First-principles data

compound, symmetry, case, functional, remark, result
clean silicon (001) 2×1 surface with one germanium atom in the nearest like top-layer site not bonded to the site, -, "reaction SiH3CH3(g) → SiH2CH3* + H* (dissociative adsorption) at the two atoms of one dimer (bare Si and bare Si), 2.36 nm² surface cell", transition-state theory on RPBE//r²SCAN+rVV10, r2SCAN+rVV10 missed its lab check on barriers, log10 of the gas-surface reaction rate in s⁻¹ per free site at a reactant gas pressure of 1 Torr and 400 °C -0.8; log10 of the gas-surface reaction rate in s⁻¹ per free site at a reactant gas pressure of 1 Torr and 600 °C -0.1; log10 of the gas-surface reaction rate in s⁻¹ per free site at a reactant gas pressure of 1 Torr and 800 °C 0.4; log10 of the gas-surface reaction rate in s⁻¹ per free site at a reactant gas pressure of 1 Torr and 1000 °C 0.7
tungstenite (tungsten disulfide), P63/mmc, Ir(W) defect, DD-RSH-CAM, "spin-orbit coupling matters here, and is left out; less sure for a partly filled d or f shell", (+/0) charge transition level above the VBM 0.29 eV; donor ionization energy (+/0) 1.33 eV; acceptor ionization energy (0/-) 0.75 eV; (0/-) charge transition level below the CBM 0.86 eV
the gas-phase dissociative ionization e⁻ + ZnH(SiH3) → Zn(SiH3) + H⁺ + 2 e⁻, -, -, PBE0-D3(BJ)//ωB97X-D3(BJ), not checked against measurements, minimum energy thermochemically required for the reaction at 0 K 16.71 eV
gas-phase dipolar dissociation e⁻ + MnH(CO)5 → MnH(CO)4⁻ + CO⁺ + e⁻, -, -, ωB97M-V//ωB97X-D3(BJ), not checked against measurements; far from the other functionals, minimum energy thermochemically required for the reaction at 0 K 13.97 eV
gas-phase dissociation Hmmp → CH3OCHC(CH3)2OH + H, -, parent molecule: 1-methoxy-2-methyl-2-propanol, CCSD(T)//ωB97X-D3(BJ), not checked against measurements, BDE at 0 K 4.10 eV
splitting of surface-bound Al(CH3CH(CH3)O)I into adsorbed Al(CH3CH(CH3)O) and one iodine adatom on an Al3Ti(110) slab terminated by aluminum, -, -, harmonic transition-state theory on RPBE//rev-vdW-DF2, -, "log10 of the forward rate constant in s⁻¹ at 200 °C 7.8; log10 of the forward rate constant in s⁻¹ at 300 °C 8.8; log10 of the forward rate constant in s⁻¹ at 400 °C 9.4; log10(k_rev/s⁻¹) at 300 °C, per site at unit coverages 12.2"
the aqueous cleavage of the Al-N bond of [Al(OH)3-NH2]⁻ (a cluster model of AlN in an alkali) by HCl, -, "3 further explicit waters, etchant at 1 mol/L, its parts already together, a path on which the metal first binds the new group", ωB97M-V/SMD//B3LYP-D4, "this method missed its lab check; the metal has fewer neighbors than in many solids, so may react far more easily than its film; the metal may hold too few waters; ωB97M-V's barriers on metals are below measured ones", "overall free-energy barrier ΔG‡ (25 °C, largest climb from the reactants or any earlier minimum) 39.6 kJ/mol; log10 of the pseudo-first-order Eyring rate constant per bond in s⁻¹ at 25 °C and 1 mol/L preassociated etchant 5.9"
V2H (divanadium hydride), I41/amd, r2SCAN-relaxed structure, r2SCAN, -, Fermi velocity averaged over the Fermi surface 4.18 ×10⁵ m/s
amorphous HfF4, -, "reaction HfCl* + F* + SiCl4(g) → HfCl2* + SiFCl3(g) at a top Hf atom (originally bonded to 6 F), 1.39 nm² cell", r²SCAN+rVV10, not checked against measurements; one site of one small amorphous model, ligand-uptake reaction energy -0.29 eV
F-terminated Si(100)-(2×1) (one F per dimer atom), -, "etch step (*Si)2(*SiF)SiF + H2O(g) → (*Si)2SiF(OH) + *SiHF (H2O breaking the Si-Si dimer bond), 1.18 nm² surface cell", HSE06-D3(BJ)//r²SCAN+rVV10, r2SCAN+rVV10 missed its lab check on barriers, ΔE‡ relative to the adsorbed reactants 1.10 eV; transition-state energy relative to the separated reactants 0.68 eV; ΔE‡_rev 1.81 eV
a-Si3N4 with 4.3 NH2/nm² and 4.3 NH/nm², -, "reaction [C2H2O2]H* + RuO4 → [C2H2O2]ORuO2(OH)* at a full inhibitor layer of acetic acid (bound by AcOH + NH2* → C2H3O2* + NH3; 4.3 per nm²), lateral cell area 1.16 nm², under 10 Pa of gas", transition-state theory on rev-vdW-DF2//r²SCAN+rVV10, "not checked against measurements; from a constrained structure, not a true saddle; its edge-sharing tetrahedra may be unusually reactive; one patch of a glass that a learned potential made; the slab has a lower form; with estimated vibrations", "kB T² d ln k/dT for the reaction from the adsorbed state at 250 °C 1.04 eV; log10 of the first-order rate constant for reaction of the adsorbed species, in s⁻¹, at 250 °C 1.3; log10 of the reverse rate constant in s⁻¹ at 250 °C 0.1; log10 γ (γ = reaction probability per collision) at 250 °C -10.3"
monoclinic hafnium oxide, P21/c, "Pb(Hf) defect, spin state with total moment 1 μB for defect charge -1 and 0 μB for defect charge -2", HSE06, one charge is never the lowest (negative U); the host also self-traps holes; such values missed their lab check, "PL FWHM (0 K, hole capture, initial charge -2) 0.54 eV"
the reaction NH3* + F* → NH2* + HF* on Mo(321) precovered with 7.2 F per nm², -, 1.11 nm² cell, optB88-vdW//rev-vdW-DF2, the same calculation in rev-vdW-DF2 missed its lab check on clean surfaces' barriers, "activation barrier with respect to the separately adsorbed reactants 1.44 eV; transition-state destabilisation relative to the clean surface, both energies referenced to the gas (positive = less stable) 0.64 eV"
a-SiCN:H with 39 at.% H (modeled as Si36N22C28H54), -, "reaction Si-N + HCl → Si-Cl + H-N of one molecule with one Si-N bond, at one 1.79 Å bond picked for a low product and as typical, with the attacked Si bonded to 4 N, and the leaving N to 3 Si at angles of 112° and 127° to the bond, before the molecule comes", r²SCAN+rVV10, the glass is a bond-switching model, net charge on the attacked Si by Bader partitioning 3.08 e; net atomic charge of the leaving N from Bader analysis -2.32 e
reaction of Si(NH2)3-NHSiH3 (SiN cluster model) with liquid water to break the Si-N bond, -, "+3 explicit H2O, pure H2O, associative", DLPNO-CCSD(T)/CBS//B3LYP-D4 plus ωB97M-V/SMD solvation, "this method missed its lab check; in ωB97M-V/SMD it lies below a neighboring minimum, so is no barrier from that side", free energy of the H-transfer transition state TS3 relative to the isolated reactants at 25 °C 36.6 kJ/mol
GaAs (gallium arsenide), F-43m, "ordered alloy with C substituting for 1 of 8 As atoms, F-43m Ga8As7C cell, zero net charge, [111] tensile loading, transverse and shear stresses relaxed", r2SCAN, -, interatomic distance of the most elongated Ga-As neighbor pair at 12.5% strain in tension 2.906 Å; interatomic distance of the most elongated Ga-As neighbor pair at 13.1% strain in tension 2.946 Å; interatomic distance of the most elongated Ga-As neighbor pair at 13.8% strain in tension 3.000 Å; interatomic distance of the most elongated Ga-As neighbor pair at 14.4% strain in tension 3.060 Å; interatomic distance of the most elongated Ga-As neighbor pair at 15% strain in tension 3.116 Å